orthorhombic ZnGaSnSb3 (010) (Imm2, no. 44), 8.9 Å film / PBEsol / VBM depth below vacuum 4.50 eV
Al2V2O7 (C2/c), (001) surface, 14.5 Å film / LDA+U / VBM depth below vacuum 5.29 eV
triclinic NbSe2IBr (P-1, no. 2), ultrathin sheet, 4 layers / LDA / VBM depth below vacuum 5.28 eV
orthorhombic CuPS (010) (Pnma, no. 62), 5.3 Å film / r2SCAN+rVV10 / VBM depth below vacuum 5.06 eV
rhombohedral Cs4ZnAs2 (11-20) (R-3m, no. 166), 9.2 Å film / PBEsol / VBM depth below vacuum 2.53 eV
tetragonal CdGeN2 (110) (I-42d, no. 122), 6.9 Å film / PBEsol+D3(BJ) / VBM depth below vacuum 5.49 eV
fergusonite LuNbO4 (C2/c), (110) surface, 9.3 Å film / HSE06 / VBM depth below vacuum 6.46 eV
Al2Ge2O7 (P21/c), (010) surface, 14.4 Å film / LDA / VBM depth below vacuum 8.08 eV
tetragonal YBiV2O8 (100) (I-4m2, no. 119), 10.8 Å film / r2SCAN+rVV10 / VBM depth below vacuum 7.45 eV
Ba3IrO6 (C2/m), (010) surface, 9.0 Å film / HSE06 (remark: not the ground state; doubtful: the cells may differ in a second way, such as a distortion that only some of them made, so their differences needn't come from the stated change) / VBM depth below vacuum 4.99 eV
rhombohedral Rb2K2BeAs2 (11-20) (R-3m, no. 166), 5.7 Å film / r2SCAN / VBM depth below vacuum 1.82 eV
monoclinic Fr2Na3I5 (010) (C2/m, no. 12), 4.9 Å film / r2SCAN / VBM depth below vacuum 5.53 eV
hexagonal BaCaS2 (11-20) (P63/mmc, no. 194), 6.2 Å film / HISS / VBM depth below vacuum 4.62 eV
trigonal CsKZn2As2 (11-20) (P-3m1, no. 164), 8.4 Å film / r2SCAN / VBM depth below vacuum 3.57 eV
monoclinic NaPSe3 (010) (C2/m, no. 12), 15.3 Å film / HSE06 / VBM depth below vacuum 5.05 eV
AgBiSF2 (Cmcm), (100) surface, 7.6 Å film / HSE06 / VBM depth below vacuum 6.92 eV
MnTeMoO6, ultrathin sheet / PBEsol / VBM depth below vacuum 5.79 eV
tetragonal ZrMoO4 (110) (I41/amd, no. 141), 5.3 Å film / HISS / VBM depth below vacuum 5.61 eV
trigonal Cd6S2Se3Te (10-10) (P31m, no. 157), 19.3 Å film / HSE12s / VBM depth below vacuum 6.29 eV
Ag2MnCr2S6 (C2/m), (010) surface, 10.2 Å film / HSE06 / VBM depth below vacuum 5.79 eV
orthorhombic Hg2Zn3Se4Te (010) (Imm2, no. 44), 4.2 Å film / PBEsol / VBM depth below vacuum 4.84 eV
monoclinic Sr2SbSnP (010) (P21/m, no. 11), 17.6 Å film / r2SCAN+SOC / VBM depth below vacuum 3.89 eV
orthorhombic Y2SSe2 (010) (Immm, no. 71), 5.6 Å film / LDA / VBM depth below vacuum 5.90 eV
rhombohedral BeCd4SSe4 (11-20) (R3m, no. 160), 6.2 Å film / r2SCAN / VBM depth below vacuum 5.98 eV